First-principles data

Formula & System & Theory & Remark & Result \\
\hline
oxygen-vacancy–nitrogen complex near the interface of an amorphous Al2O3 film on amorphous InGaZnO4 & 1.5 Å deep in a-InGaZnO4, measured from interface 1 & HISS & one site in one model; a metastable level in HSE06; includes a wider rearrangement of the stack; the same calculation in HSE06 missed its lab check & ε(0/-1) − E_VBM, a-InGaZnO4 2.32 eV \\
O vacancy near the amorphous SiO2/amorphous InGaZnO4 interface (model 2) & layer: amorphous InGaZnO4, distance from interface 1: 6.6 Å, bonded atoms: 3 Ga + 1 In & TASK & one site in one model; a metastable level in HSE06; the glass itself may hold the carrier; a nearby site is lower; a lower state of another sort isn't counted; a lower structure may be missing; the same calculation in HSE06 missed its lab check & ε(+2/+1) − E_VBM, a-InGaZnO4 1.84 eV \\